crystal; symmetry; system; method; computed bandgap [eV]; experiment
TlMgGaCl6; P312, No. 149; constrained to the TlMgInCl6 lattice; HSE; 4.55; -
YTaO4; Cmc2_1, No. 36; constrained to the LaTaO4 lattice; HSEsol; 5.03; unstrained YTaO4 (phase not stated): optical gap = 5.0 eV (luminescence excitation spectrum)
Ca4BaTe5; I4/mmm; on the lattice of Ca4PbTe5; HSE; 2.00; -
V2MoS5Te; P3m1, No. 156; -; DFT-LDA; 0.00; -